Calculated properties

Calculations on CaMnB₄ (space group #65) with r²SCAN yield a K_0 of 168 GPa.

Calculations on half-Heusler VCoSn with r²SCAN yield an E_f of -0.1 eV/atom.

Calculations on Mg₂ZnS₃ (space group #9) with r²SCAN yield a magnetization M of 0.0 Bohr magnetons per atom.

With r²SCAN, we obtain for the (022̄1) LiLa₂Mg₁₆ surface (space group #160) an E_surf of 0.9 J/m².